First-principles data

HSE06 hybrid DFT run on Sc2ZrSe4S [C2/m, #12] finished: calculated band gap = 1.02 eV